Compound & Theory & Average Bader volume of C [Å3] & Average Bader volume of H [Å3] \\
\hline
benzene I (C$_{6}$H$_{6}$) & r2SCAN+rVV10 & 11.6 & 6.4 \\